DFT results

[MACE-MPA-0 (machine-learned potential)] Nb12Pt2AgAl (space group P2/m): minimum optical phonon frequency ω_min at the Γ point (imaginary modes negative) = 63.08 1/cm
[AM05] cubic Ca3In (space group Fm-3m): near-Fermi-level density of states (DOS, window half-width ≈ 0.2 eV) = 0.707 states/eV per atom, average electron speed at the Fermi level = 4.165 10⁵ m/s
[PBE+D3(BJ)] trigonal YMoSe3 (space group P3m1), +0.75% [11-20] uniaxial strain: magnetic moment per atom = 0.2 μB per atom
[PBEsol] tetragonal ZrVC2 (space group P4/mmm), +1.5% (001) biaxial strain: out-of-plane strain ε_⊥ for the (001) orientation = -0.586 %
[PET-MAD-S 1.6 (machine-learned potential)] trigonal WMoN2 (space group P3m1), [11-20], [1-100] shear strain component = +3.6%: E(ε) − E(0) = 5.539 meV per atom, stress in shear = 5.077 GPa
[LDA] monoclinic MnPS3 (manganese phosphorus trisulfide) (space group C2/m), +1% (001) biaxial strain: cell volume per atom = 19 Å3/atom
[PBEsol] monoclinic Au3Ag5 (space group Pm), uniaxially strained by +2% along [100], zero transverse strain: average nearest-neighbor distance ⟨d_NN⟩ = 2.852 angstrom, minimum first-shell coordination distance d_min of Au = 2.852 angstrom, maximum first-shell Au–neighbour separation r_max = 2.947 angstrom
[SevenNet-0 (machine-learned potential)] tetragonal GdMn2AlAs (space group I4mm): C44 = 38.29 GPa, VRH Poisson's ratio = 0.374
[PET-OMat-S (machine-learned potential)] hexagonal WCr2N3 (space group P-6m2): VRH shear modulus G = 155.8 GPa, Young's modulus (Voigt–Reuss–Hill average) = 379.4 GPa, C11 = 462.2 GPa, C12 = 85.87 GPa, C13 = 68.52 GPa, C33 = 667.5 GPa
[LDA] monoclinic Pt2NiCd (space group C2/m), +1% (010) biaxial strain: unit-cell parameter a = 9.147 angstrom, unit-cell edge length b = 2.744 angstrom, unit cell dimension c = 4.762 angstrom, density = 15.96 g/cm^3, average nearest-neighbor distance ⟨d_NN⟩ = 2.665 angstrom, minimum first-shell coordination distance d_min of Pt = 2.639 angstrom
[PBEsol] cubic TmFe2In (space group Fm-3m): Debye temperature from elastic constants = 250.0 K
[MACE-MPA-0 (machine-learned potential)] monoclinic Sc5Al3N8 (space group P2/m): cell volume per atom = 10 Å3/atom